DFT results

| Formula | Symmetry | Method | Plasma frequency [eV] | Rms Fermi velocity [×10⁵ m/s] | Resistivity times mean free path [×10⁻¹⁶ Ω m²] | Lowest plasma frequency [eV] | Highest plasma frequency [eV] | Resistivity times mean free path along best axis [×10⁻¹⁶ Ω m²] |
|---|---|---|---|---|---|---|---|---|
| Pd3In | Pmmn | r²SCAN | 5.42 | 7.23 | 12.6 | 5.31 | 5.52 | 12.2 |